Simulation summary

[LDA] PdPtS4 (P2/m, no. 10), atomically thin sheet, 2-layer slab: ionization energy = 5.64 eV
[HSE03] (0 1 0)-oriented SnGe2Te3 surface (Cm, no. 8), d_slab = 8.5 Å: ionization energy = 4.69 eV